Calculated properties

Compound & Case & Theory & Lattice constant a [Å] & Lattice constant b [Å] & Lattice constant c [Å] & Mean distance from the doped site to its 4 nearest neighbours [Å] & Change in volume per atom [%] \\
\hline
β-lutetium disilicate & Ni dopant on a Si site, 1/6 substitution & HSE & 6.799 & 8.899 & 4.771 & 1.761 & 1.641 \\